| crystal | case | functional | remark | result |
|---|---|---|---|---|
| HCl-covered Si(111)-(2×2) adatom–rest-atom reconstruction (5.9 HCl per nm², starting from the bare surface) | lateral cell area of 1.53 nm² | r²SCAN+rVV10 | a rebuilt layer, which a real surface needn't reach; from a provisional projection | average back-bond ICOHP to Si before surface modification (bonds that stay intact, surface Si that receives 1 added H) -5.18 eV; mean ICOHP of remaining silicon–silicon back bonds after the modification at surface Si attached to 1 added H -5.57 eV |
| rearranged bare β-Si₃N₄(0001) after hydrogen adsorption to a coverage of 4.0 nm⁻² | lateral cell area of 1.50 nm² | r²SCAN+rVV10 | from a provisional projection | average N-Si back-bond ICOHP before surface modification (bonds that stay intact, surface N that receives 1 added H) -10.50 eV; final-state average ICOHP of the unbroken back bonds to Si of surface N atoms having 1 added H neighbors -8.22 eV |